Simulation summary

SiO2 (amorphous) with 2.1 × 10¹⁴ OSiMe3/cm² and 2.1 × 10¹⁴ OH/cm², etch step (*O)3Si(OSi(CH3)3) + HCl(g) → (*O)2SiCl(OSi(CH3)3) + *OH (HCl breaking the Si-O back bond), Si site, reactant r(Si-O) = 1.59, 1.61, 1.65, 1.65 Å, rupture of the 1.65 Å bond, A_cell = 1.45 nm² | HSE06-D3(BJ)//r2SCAN+rVV10 with a ωB97M-V cluster correction (remark: r2SCAN+rVV10 missed its lab check on barriers; one patch of a glass that a learned potential made; one site of one small amorphous model) | activation barrier relative to the adsorbed reactants: 1.65 eV | transition state energy ETS referenced to the free reactants: 1.30 eV | back-reaction barrier: 2.19 eV
isolated neutral Pd–Xe atom pair, projectile: Xe, target: Pd at rest, energy: lab frame, scattering: classical, potential: repulsive part, state: lowest found | scalar-relativistic r2SCAN (remark: not checked against measurements) | Sn(E = 223 eV): 592 eV Å² | Sn(E = 670 eV): 1180 eV Å² | Sn(E = 2234 eV): 2240 eV Å² | Sn(E = 6701 eV): 3630 eV Å²